Computed values

## CoFeNi<sub>2</sub> (P4mm, no. 99)
GGA-PBE results
volume: 11.1 Å³ per atom